First-principles data

[PET-MAD corrected by r²SCAN, by heating in classical dynamics] high-temperature Ru2Ge3, temperature: 1600: temperature of its mean structure's first change of symmetry in dynamics under a potential corrected by DFT = 750 K
[PET-MAD corrected by r²SCAN, by heating in classical dynamics] Lu5Ga3 (P63/mcm), temperature: 1200: temperature of its mean structure's first change of symmetry in dynamics under a potential corrected by DFT = 112 K